Calculated properties

SnSi<sub>6</sub>Ge<sub>7</sub> (space group C2), -1% biaxial strain in the (100) plane / PET-OMAD-S (machine-learned potential) / ΔE vs. the undeformed cell: 1.747 meV/atom / average in-plane stress (tensile positive): -1.269 GPa
HfZrNi<sub>2</sub>Sn<sub>2</sub> (space group R3m), +2% uniaxial strain along [0001] / DFT (LDA) / mean atomic volume: 18.1 A^3/atom
MnSb (space group P63/mmc) / DFT (PBE) / magnetic moment: 1.49 μB per atom; vs experimental value: saturation moment per atom 1.75 μB (NiAs type, extrapolated to 0 K)
γ-Ge<sub>3</sub>N<sub>4</sub>, +2% biaxial strain in the (111) plane, other dimensions held / DFT (LDA) / ΔE vs. the undeformed cell: 14.26 meV/atom / average in-plane stress (tensile positive): 12.01 GPa